## amorphous gallium zinc oxide with an atomic Ga:Zn ratio of 1:5, Zn atom (bonded to 4 O; to 5 O without the defect; 2.69 Å from the defect) at an O vacancy holding one H (charge -1; as H on metal; the missing O was bonded to 4 Zn; nearest metals Zn at 1.8 Å, Zn at 1.8 Å, Zn at 2.2 Å, Zn at 2.7 Å and Zn at 3.3 Å)
r2SCAN results
remark: not checked against measurements; a learned potential made the glass; metals trap two of the electrons, and in HSE06 such forms are almost never as stable as charge +1; without the cell's charged background, about 0.2 eV higher per unit of positive charge; with the core hole its sign may differ
Zn 1s XPS binding energy shift (initial-state approximation) referenced to the mean of all Zn sites in the defect-free film: 0.05 eV
initial-state Zn 1s core-level binding energy shift relative to the same atom in the defect-free structure: 0.24 eV

## amorphous indium gallium zinc oxide with an atomic ratio of In:Ga:Zn = 1:3:6, Zn atom (bonded to 4 O; to 5 O without the defect; 2.18 Å from the defect) at an O vacancy (charge +2; the missing O was bonded to 4 Zn; nearest metals Zn at 2.2 Å, Zn at 2.3 Å, Zn at 2.5 Å, Zn at 2.6 Å and Zn at 2.7 Å)
r2SCAN results
remark: not checked against measurements; a learned potential made the glass; without the cell's charged background, about 0.2 eV higher per unit of positive charge; with the core hole its sign may differ
Zn 1s XPS binding energy shift (initial-state approximation) referenced to the mean of all Zn sites in the defect-free film: 0.73 eV
initial-state Zn 1s core-level binding energy shift relative to the same atom in the defect-free structure: 0.80 eV

## amorphous indium gallium zinc oxide with an atomic ratio of In:Ga:Zn = 2:1:2, Zn atom (bonded to 4 O; 1.78 Å from the defect) at an O vacancy (charge +2; the missing O was bonded to 2 In and 2 Zn; nearest metals Zn at 1.8 Å, In at 2.3 Å, Zn at 2.9 Å, In at 2.9 Å and Zn at 3.2 Å)
r2SCAN results
remark: not checked against measurements; a learned potential made the glass; without the cell's charged background, about 0.2 eV higher per unit of positive charge; with the core hole its sign may differ
Zn 1s XPS binding energy shift (initial-state approximation) referenced to the mean of all Zn sites in the defect-free film: 0.50 eV
initial-state Zn 1s core-level binding energy shift relative to the same atom in the defect-free structure: 0.16 eV

## amorphous indium gallium zinc oxide with an atomic ratio of In:Ga:Zn = 4:1:1, Zn atom (bonded to 4 O; 3.21 Å from the defect) at an O vacancy (charge +2; the missing O was bonded to 3 In and 1 Zn; nearest metals In at 2.4 Å, In at 2.4 Å, In at 2.5 Å, Zn at 2.5 Å and Zn at 3.2 Å)
r2SCAN results
remark: not checked against measurements; a learned potential made the glass; without the cell's charged background, about 0.2 eV higher per unit of positive charge; with the core hole its sign may differ
Zn 1s XPS binding energy shift (initial-state approximation) referenced to the mean of all Zn sites in the defect-free film: -0.12 eV
initial-state Zn 1s core-level binding energy shift relative to the same atom in the defect-free structure: -0.06 eV

## amorphous InGaZnO4 (cooled at 3 K/ps), Zn atom (bonded to 5 O; 1.96 Å from the defect) at an O vacancy (charge +2; the missing O was bonded to 2 In, 1 Ga and 1 Zn; nearest metals Zn at 2.0 Å, In at 2.4 Å, Ga at 2.6 Å, In at 2.8 Å and Zn at 3.2 Å)
r2SCAN results
remark: not checked against measurements; a learned potential made the glass; without the cell's charged background, about 0.2 eV higher per unit of positive charge; with the core hole its sign may differ
Zn 1s XPS binding energy shift (initial-state approximation) referenced to the mean of all Zn sites in the defect-free film: 0.30 eV
initial-state Zn 1s core-level binding energy shift relative to the same atom in the defect-free structure: 0.48 eV

## amorphous indium zinc oxide with an atomic In:Zn ratio of 1:2, Zn atom (bonded to 4 O; 3.20 Å from the defect) at interstitial H (charge -1; as H on metal; nearest metals Zn at 1.6 Å, In at 1.9 Å, Zn at 2.7 Å, Zn at 2.8 Å and Zn at 2.8 Å)
r2SCAN results
remark: not checked against measurements; a learned potential made the glass; the structure isn't a minimum in HSE06; usually not the lowest form at this charge; without the cell's charged background, about 0.2 eV higher per unit of positive charge; with the core hole its sign may differ
Zn 1s XPS binding energy shift (initial-state approximation) referenced to the mean of all Zn sites in the defect-free film: 0.49 eV
initial-state Zn 1s core-level binding energy shift relative to the same atom in the defect-free structure: 0.01 eV

## amorphous indium gallium zinc oxide with an atomic ratio of In:Ga:Zn = 1:2:1, Zn atom (bonded to 4 O; to 5 O without the defect; 3.29 Å from the defect) at an O vacancy holding two H (charge 0; as two H on metals; the missing O was bonded to 1 In, 2 Ga and 1 Zn; nearest metals Zn at 1.9 Å, Ga at 2.0 Å, In at 2.2 Å, Ga at 3.0 Å and Ga at 3.2 Å)
r2SCAN results
remark: not checked against measurements; a learned potential made the glass; includes a lasting rearrangement of the glass; with the core hole its sign may differ
Zn 1s XPS binding energy shift (initial-state approximation) referenced to the mean of all Zn sites in the defect-free film: 0.03 eV
initial-state Zn 1s core-level binding energy shift relative to the same atom in the defect-free structure: 0.15 eV

## amorphous gallium zinc oxide with an atomic Ga:Zn ratio of 2:1, Zn atom (bonded to 4 O; 3.41 Å from the defect) at an O vacancy holding one H (charge -1; as H on metal; the missing O was bonded to 2 Ga and 2 Zn; nearest metals Ga at 1.1 Å, Ga at 1.7 Å, Zn at 2.5 Å, Ga at 3.2 Å and Zn at 3.4 Å)
r2SCAN results
remark: not checked against measurements; a learned potential made the glass; metals trap two of the electrons, and in HSE06 such forms are almost never as stable as charge +1; includes a lasting rearrangement of the glass; without the cell's charged background, about 0.2 eV higher per unit of positive charge; with the core hole its sign may differ
Zn 1s XPS binding energy shift (initial-state approximation) referenced to the mean of all Zn sites in the defect-free film: 0.06 eV
initial-state Zn 1s core-level binding energy shift relative to the same atom in the defect-free structure: 0.08 eV

## amorphous indium zinc oxide with an atomic In:Zn ratio of 1:5, Zn atom (bonded to 4 O; 3.47 Å from the defect) at interstitial H (charge +1; as a hydroxyl; nearest metals Zn at 2.4 Å, Zn at 2.4 Å, Zn at 2.4 Å, Zn at 2.5 Å and Zn at 2.5 Å)
r2SCAN results
remark: not checked against measurements; a learned potential made the glass; without the cell's charged background, about 0.2 eV higher per unit of positive charge; with the core hole its sign may differ
Zn 1s XPS binding energy shift (initial-state approximation) referenced to the mean of all Zn sites in the defect-free film: -0.17 eV
initial-state Zn 1s core-level binding energy shift relative to the same atom in the defect-free structure: 0.10 eV

## amorphous In-Ga-Zn oxide (In:Ga:Zn = 2:3:1), Zn atom (bonded to 5 O; to 4 O without the defect; 3.55 Å from the defect) at interstitial H (charge +1; as a hydroxyl; nearest metals Ga at 2.4 Å, In at 2.6 Å, In at 2.9 Å, Zn at 3.0 Å and Ga at 3.1 Å)
r2SCAN results
remark: not checked against measurements; a learned potential made the glass; includes a lasting rearrangement of the glass; without the cell's charged background, about 0.2 eV higher per unit of positive charge; with the core hole its sign may differ
Zn 1s XPS binding energy shift (initial-state approximation) referenced to the mean of all Zn sites in the defect-free film: -0.13 eV
initial-state Zn 1s core-level binding energy shift relative to the same atom in the defect-free structure: -0.26 eV

## amorphous In-Ga-Zn oxide (In:Ga:Zn = 5:1:6), Zn atom (bonded to 3 O; 3.27 Å from the defect) at an O vacancy holding one H (charge +1; as H on metal; the missing O was bonded to 1 In, 1 Ga and 1 Zn; nearest metals Ga at 1.8 Å, Zn at 2.0 Å, In at 2.5 Å, Zn at 3.3 Å and In at 3.8 Å)
r2SCAN results
remark: not checked against measurements; a learned potential made the glass; without the cell's charged background, about 0.2 eV higher per unit of positive charge; with the core hole its sign may differ
Zn 1s XPS binding energy shift (initial-state approximation) referenced to the mean of all Zn sites in the defect-free film: 0.48 eV
initial-state Zn 1s core-level binding energy shift relative to the same atom in the defect-free structure: -0.13 eV

## amorphous indium gallium zinc oxide with an atomic ratio of In:Ga:Zn = 10:1:1, Zn atom (bonded to 4 O; 2.31 Å from the defect) at interstitial H (charge -1; as H on metal; nearest metals In at 1.7 Å, In at 2.2 Å, Zn at 2.3 Å, Zn at 3.4 Å and In at 3.5 Å)
r2SCAN results
remark: not checked against measurements; a learned potential made the glass; usually not the lowest form at this charge; includes a lasting rearrangement of the glass; without the cell's charged background, about 0.2 eV higher per unit of positive charge; with the core hole its sign may differ
Zn 1s XPS binding energy shift (initial-state approximation) referenced to the mean of all Zn sites in the defect-free film: -0.14 eV
initial-state Zn 1s core-level binding energy shift relative to the same atom in the defect-free structure: 0.14 eV

## amorphous indium gallium zinc oxide with an atomic ratio of In:Ga:Zn = 2:1:3, Zn atom (bonded to 4 O; 3.92 Å from the defect) at an O vacancy holding one H (charge +1; as H on metal; the missing O was bonded to 2 In, 1 Ga and 1 Zn; nearest metals In at 2.1 Å, In at 2.3 Å, Ga at 2.3 Å, Zn at 3.0 Å and Zn at 3.4 Å)
r2SCAN results
remark: not checked against measurements; a learned potential made the glass; without the cell's charged background, about 0.2 eV higher per unit of positive charge; with the core hole its sign may differ
Zn 1s XPS binding energy shift (initial-state approximation) referenced to the mean of all Zn sites in the defect-free film: -0.03 eV
initial-state Zn 1s core-level binding energy shift relative to the same atom in the defect-free structure: -0.04 eV

## amorphous In-Ga-Zn oxide (In:Ga:Zn = 1:3:2), Zn atom (neighbours O at 1.91, 2.01 and 2.05 Å; H at 1.64 Å; nearest metal Ga at 3.00 Å; 1.64 Å from the defect) at an O vacancy holding one H (charge -1; as H on metal; the missing O was bonded to 1 In, 1 Ga and 1 Zn; nearest metals Zn at 1.5 Å, Ga at 1.6 Å, In at 2.4 Å, Ga at 3.1 Å and Zn at 3.3 Å)
r2SCAN results
remark: not checked against measurements; a learned potential made the glass; the structure isn't a minimum in HSE06; metals trap two of the electrons, and in HSE06 such forms are almost never as stable as charge +1; without the cell's charged background, about 0.2 eV higher per unit of positive charge; with the core hole its sign may differ
Zn 1s XPS binding energy shift (initial-state approximation) referenced to the mean of all Zn sites in the defect-free film: 0.09 eV
initial-state Zn 1s core-level binding energy shift relative to the same atom in the defect-free structure: 0.20 eV

## amorphous indium gallium zinc oxide with an atomic ratio of In:Ga:Zn = 5:1:3, Zn atom (bonded to 3 O; to 4 O without the defect; 3.40 Å from the defect) at interstitial H (charge -1; as a hydroxyl; nearest metals In at 2.5 Å, In at 2.6 Å, In at 2.6 Å, In at 2.7 Å and Zn at 3.4 Å)
r2SCAN results
remark: not checked against measurements; a learned potential made the glass; it may ionize in a larger cell; metals trap two of the electrons, and in HSE06 such forms are almost never as stable as charge +1; includes a lasting rearrangement of the glass; without the cell's charged background, about 0.2 eV higher per unit of positive charge; with the core hole its sign may differ
Zn 1s XPS binding energy shift (initial-state approximation) referenced to the mean of all Zn sites in the defect-free film: 0.81 eV
initial-state Zn 1s core-level binding energy shift relative to the same atom in the defect-free structure: 0.62 eV

## amorphous indium zinc oxide with an atomic In:Zn ratio of 1:1, Zn atom (bonded to 4 O; 3.93 Å from the defect) at an O vacancy holding two H (charge +2; as one H on metal and a hydroxyl; the missing O was bonded to 4 In; nearest metals In at 1.9 Å, In at 2.2 Å, In at 2.3 Å, In at 2.3 Å and Zn at 3.5 Å)
r2SCAN results
remark: not checked against measurements; a learned potential made the glass; without the cell's charged background, about 0.2 eV higher per unit of positive charge; with the core hole its sign may differ
Zn 1s XPS binding energy shift (initial-state approximation) referenced to the mean of all Zn sites in the defect-free film: -0.16 eV
initial-state Zn 1s core-level binding energy shift relative to the same atom in the defect-free structure: -0.03 eV

## amorphous indium gallium zinc oxide with an atomic ratio of In:Ga:Zn = 4:2:3, Zn atom (bonded to 4 O; 4.00 Å from the defect) at an O vacancy holding one H (charge -1; as H on metal; the missing O was bonded to 3 In and 1 Zn; nearest metals In at 1.9 Å, In at 2.2 Å, In at 2.2 Å, In at 2.4 Å and Zn at 2.9 Å)
r2SCAN results
remark: not checked against measurements; a learned potential made the glass; it may ionize in a larger cell; metals trap two of the electrons, and in HSE06 such forms are almost never as stable as charge +1; without the cell's charged background, about 0.2 eV higher per unit of positive charge; with the core hole its sign may differ
Zn 1s XPS binding energy shift (initial-state approximation) referenced to the mean of all Zn sites in the defect-free film: -0.13 eV
initial-state Zn 1s core-level binding energy shift relative to the same atom in the defect-free structure: -0.06 eV

## amorphous Ga-Zn oxide (Ga:Zn = 1:1), Zn atom (bonded to 4 O; 2.41 Å from the defect) at interstitial H (charge -1; as H on metal; nearest metals Ga at 1.6 Å, Zn at 2.4 Å, Ga at 3.0 Å, Ga at 3.2 Å and Zn at 3.3 Å)
r2SCAN results
remark: not checked against measurements; a learned potential made the glass; usually not the lowest form at this charge; without the cell's charged background, about 0.2 eV higher per unit of positive charge; with the core hole its sign may differ
Zn 1s XPS binding energy shift (initial-state approximation) referenced to the mean of all Zn sites in the defect-free film: 0.35 eV
initial-state Zn 1s core-level binding energy shift relative to the same atom in the defect-free structure: -0.07 eV

## amorphous indium zinc oxide with an atomic In:Zn ratio of 1:3, Zn atom (bonded to 4 O; 2.63 Å from the defect) at an O vacancy (charge 0; the missing O was bonded to 2 In and 2 Zn; nearest metals In at 1.7 Å, Zn at 2.3 Å, In at 2.5 Å, Zn at 2.6 Å and Zn at 3.1 Å)
r2SCAN results
remark: not checked against measurements; a learned potential made the glass; it may ionize in a larger cell; includes a lasting rearrangement of the glass; with the core hole its sign may differ
Zn 1s XPS binding energy shift (initial-state approximation) referenced to the mean of all Zn sites in the defect-free film: -0.18 eV
initial-state Zn 1s core-level binding energy shift relative to the same atom in the defect-free structure: 0.07 eV

## amorphous indium gallium zinc oxide with an atomic ratio of In:Ga:Zn = 3:1:2, Zn atom (bonded to 4 O; 3.58 Å from the defect) at interstitial H (charge -1; as a hydroxyl; nearest metals Ga at 2.3 Å, In at 2.7 Å, In at 2.7 Å, Zn at 3.1 Å and In at 3.2 Å)
r2SCAN results
remark: not checked against measurements; a learned potential made the glass; metals trap two of the electrons, and in HSE06 such forms are almost never as stable as charge +1; includes a lasting rearrangement of the glass; without the cell's charged background, about 0.2 eV higher per unit of positive charge; with the core hole its sign may differ
Zn 1s XPS binding energy shift (initial-state approximation) referenced to the mean of all Zn sites in the defect-free film: 0.10 eV
initial-state Zn 1s core-level binding energy shift relative to the same atom in the defect-free structure: -0.11 eV

## amorphous In-Zn oxide (In:Zn = 5:1), Zn atom (bonded to 5 O; 2.89 Å from the defect) at interstitial H (charge +1; as a hydroxyl; nearest metals In at 2.4 Å, Zn at 2.5 Å, In at 2.6 Å, Zn at 2.9 Å and In at 3.2 Å)
r2SCAN results
remark: not checked against measurements; a learned potential made the glass; without the cell's charged background, about 0.2 eV higher per unit of positive charge; with the core hole its sign may differ
Zn 1s XPS binding energy shift (initial-state approximation) referenced to the mean of all Zn sites in the defect-free film: -0.41 eV
initial-state Zn 1s core-level binding energy shift relative to the same atom in the defect-free structure: 0.07 eV

## amorphous indium gallium zinc oxide with an atomic ratio of In:Ga:Zn = 1:1:4, Zn atom (bonded to 4 O; 3.82 Å from the defect) at interstitial H (charge -1; as a hydroxyl; nearest metals Zn at 2.2 Å, Zn at 2.4 Å, Zn at 2.4 Å, Ga at 2.6 Å and In at 2.9 Å)
r2SCAN results
remark: not checked against measurements; a learned potential made the glass; it may ionize in a larger cell; metals trap two of the electrons, and in HSE06 such forms are almost never as stable as charge +1; without the cell's charged background, about 0.2 eV higher per unit of positive charge; with the core hole its sign may differ
Zn 1s XPS binding energy shift (initial-state approximation) referenced to the mean of all Zn sites in the defect-free film: -0.14 eV
initial-state Zn 1s core-level binding energy shift relative to the same atom in the defect-free structure: 0.04 eV